DFT results

At the r2SCAN+rVV10 level, rhombohedral CoGa$_{2}$Se$_{3}$ in R-3m, no. 166 shows a volume of 23.0 Å³/atom.

At the r2SCAN+rVV10 level, Zn2ZrS4 in Pm shows a volume of 21.0 Å³/atom.